First-principles data

[MACE-MPA-0 (machine-learned potential)] MgV4AlC2 (P-6m2): G_H = 82.22 GPa, aggregate Young's modulus Y (VRH) = 209.3 GPa, elastic stiffness constant C11 = 274.2 GPa, elastic stiffness constant C12 = 103.3 GPa, elastic stiffness constant C13 = 97.35 GPa, elastic stiffness constant C33 = 239.8 GPa